DFT results

Q: What does HSE06 ΔSCF on r2SCAN geometries give for S on Ge's site next to a vacancy of Ge in diamond-cubic Ge (space group Fd-3m) (at the measured lattice, charge 0, atom: Ge with 3 Ge at 2.49 to 2.50 Å, 2.0 Å from the defect) (remark: such values missed their lab check; the ground state's spin is unsure; one k-point can split like atoms by about 0.3 eV)?
A: The ΔE_B(Ge 2p) relative to the perfect crystal is -0.80 eV.